Formula  Symmetry  Functional  Magnetic moment [μB per atom]
GeSb6Ti10  No. 162  r2SCAN meta-GGA  0.0